DFT results

tetragonal Mo$_2$Nb$_2$RhTa (I4mm, tetragonal), at 4 GPa by N12 -> volume 16.0 Å³/atom
cubic Al$_3$GaN$_4$ (Pm$\bar{3}$m, cubic) by hybrid DFT (HSE06) (remark: doubtful: it includes the strain energy of another functional's geometry) -> energy of mixing from AlN and GaN in the Fm-3m structure 29.90 meV/atom
SrCaBr2 (R-3m), -3% uniaxial strain along [1-100] by optB86b-vdW -> density of states within about 0.2 eV of the Fermi level 0.599 states/eV per atom, mean Fermi velocity 3.320 10⁵ m/s
rhombohedral F$_6$In$_2$RbY (R3, rhombohedral) by DFT (PBEsol) -> elastic constant C33 2.88 GPa, elastic constant C44 6.93 GPa, Poisson's ratio (Hill average) 0.277, longitudinal speed of sound in a polycrystal 1.758 km/s, transverse speed of sound in a polycrystal 0.976 km/s, elastic Debye temperature 117.0 K
tetragonal CuIn$_5$Y (P4/mmm, tetragonal) by hybrid DFT (HSE06) -> bulk modulus 60 GPa
rhombohedral MgCN$_2$ (magnesium cyanamide) (R$\bar{3}$m, rhombohedral), -1% biaxial strain in the (11-20) plane by hybrid DFT (HSE06) -> calculated smallest direct gap 5.889 eV
GaAlBP3 (P3m1), at 4 GPa by PET-MAD-S 1.6 (machine-learned potential) -> mean lattice thermal conductivity at 300 K 46.95 W/(m K), lattice thermal conductivity across the c axis at 300 K 52.56 W/(m K), lattice thermal conductivity along the c axis at 300 K 35.72 W/(m K), mean lattice thermal conductivity at 300 K with a single isotope of each element 48.83 W/(m K)
rhombohedral Li$_4$Sb$_2$Sr (R$\bar{3}$m, rhombohedral) by DFT-LDA -> volume 21.7 Å³/atom
monoclinic Al$_2$AsGaInP$_3$ (Cm, monoclinic) by DFT (r2SCAN) -> volume 22.2 Å³/atom
tetragonal AuIr$_4$PdZn$_6$ (I4/mmm, tetragonal), +2% uniaxial strain along [001] by DFT (PBEsol) -> volume 13.8 Å³/atom
orthorhombic Ge$_3$SiTa$_4$Ti$_4$ (Amm2, orthorhombic), +1.2% biaxial strain in the (100) plane by HSE03 -> calculated band gap 0.00 eV
MgCuPdZn (F-43m) by r²SCAN-L -> formation energy -0.35 eV/atom